Simulation summary

4H-carborundum in P6$_3$mc, hexagonal, complex formed by a substitutional S impurity at the C site and a missing Si atom, 4H polytype, charge -2, on the Si site with 4 C at 1.88 to 1.89 Å and the C site with 4 Si at 1.88 to 1.90 Å, atom: C with 3 Si at 1.78 Å, 2.1 Å from the defect | r²SCAN | ground-state partial charge on carbon from Bader analysis: -2.63 e | change in C Bader charge relative to the perfect crystal: 0.10 e